DFT results

DD-PBE0 on HSE06 geometries run on bixbyite In2O3, Ga-Mg pair (Ga_In–Mg_In), charge 0, spin 1/2, on the In site with 6 O at a mean 2.18 Å and the In site with 6 O at a mean 2.19 Å, about C1 symmetry, nucleus: In with 5 O at 2.11 to 2.20 Å, 2.57 Å from the atom with the most spin (remark: a lower, rearranged state exists; the isotropic part lacks core polarization) finished: A_iso(¹¹⁵In) = -192 MHz, ¹¹⁵In dipolar hyperfine coupling T (A∥ = A_iso + 2T) = 1.51 MHz